PBEsol predicts that SbAs [R3m] (remark: doubtful: it includes the strain energy of another functional's geometry) has an enthalpy of mixing ΔH_mix with respect to pure R-3m antimony and R-3m arsenic of -10.64 meV/atom.